{"formula": "Mn2AlSiAs4", "sg": "I-4", "xc": "r2SCAN", "bulk modulus K [GPa]": 68}